copper (Fm-3m), point defect He_{i}, most favorable position, He 4-fold coordinated by Cu | DFT (r2SCAN) | minimum He-Cu distance: 1.85 Å | distance from He to the nearest ideal Cu lattice site: 1.55 Å